DFT results

## rhombohedral B4PAsSb2 in R3m, No. 160
r²SCAN results
directionally averaged hole effective mass (harmonic mean): 0.222 m₀

## LaAgSeTe in R-3m
mBEEF results
directionally averaged hole effective mass (harmonic mean): 0.895 m₀

## monoclinic Rb2Cd2OSe2 in C2/m, No. 12
GGA-PBEsol results
directionally averaged hole effective mass (harmonic mean): 0.537 m₀
shear modulus (VRH average): 13.90 GPa
Hill Young's modulus E_H: 35.34 GPa
ν (Hill average): 0.271
isotropic aggregate V_P: 2.945 km s⁻¹
speed of sound (shear waves, polycrystal): 1.649 km s⁻¹

## orthorhombic MgPtO3 in Cmcm, No. 63
LDA results
remark: doubtful
directionally averaged hole effective mass (harmonic mean): 1.735 m₀